DFT results

When a Ga atom (bonded to 4 O at 1.82 to 1.87 Å) (the 2nd highest in coupling of 3 such) in low-density a-InGaZnO₄ (ρ = 5.24 g/cm³) (quenched structure 4, no defects) is calculated with HSE06 on r2SCAN geometries (remark: such values missed their lab check; a learned potential made the glass), the nuclear quadrupole coupling constant C_Q of ⁷¹Ga is 14.4 MHz.